DFT results

When an antimony dopant on a silicon site in ThSi2-type YSi2 (on 1 of 36 sublattice sites) is calculated with GGA-PBEsol, the density of states within about 0.4 eV of the Fermi level is 0.406 states/eV per atom.

We ran HSE on a neutral iridium-site vacancy in YIrAsO (P4/nmm) (32-atom simulation cell) and found that its density of states within about 0.4 eV of the Fermi level is 0.243 states/eV per atom.

When Pd2Se3 (Pbcn) is calculated with HSEsol, the density of states within about 0.4 eV of the Fermi level is 0.417 states/eV per atom.

When Ca3Hg2As3P (Cm) is calculated with HSE, the density of states within about 0.4 eV of the Fermi level is 0.047 states/eV per atom and the energy of mixing from Ca3Hg2As4 and Ca3Hg2P4 in the C2/m structure is 7.582 meV/atom.

We ran GGA-PBEsol on an erbium dopant on an indium site (11-fold site) in intermetallic Ni2In3 (P-3m1) (on 1 of 18 sublattice sites) and found that its density of states within about 0.4 eV of the Fermi level is 0.521 states/eV per atom, its spin polarisation near the Fermi level is -28.61 %, its net spin moment of the cell is 2.678 μB and its largest spin moment on one atom is 2.591 μB.

When intermetallic WMoCuAl9 (P312) is calculated with HSE, the density of states within about 0.4 eV of the Fermi level is 0.394 states/eV per atom.

When neutral vanadium on the palladium site (site 1 of 4) in intermetallic Hf2VPd9 (P4/mmm) (24-atom simulation cell) is calculated with GGA-PBEsol, the density of states within about 0.4 eV of the Fermi level is 0.588 states/eV per atom, the spin polarisation near the Fermi level is 25.05 % and the largest spin moment on one atom is 0.986 μB.

When an antimony dopant on a tellurium site (site 2 of 3) in a sheet of Hf2TaS3Te3 (on 1 of 9 sublattice sites) is calculated with r2SCAN+D3(BJ), the density of states within about 0.4 eV of the Fermi level is 0.361 states/eV per atom.